Computed values

SnB4O7 (space group Pmn21) by r2SCAN, under hydrostatic pressure -> bulk modulus K under hydrostatic loading 146.3 GPa
beta-MgMoO4 (space group C2/m) by r2SCAN, under hydrostatic pressure -> bulk modulus K under hydrostatic loading 91.8 GPa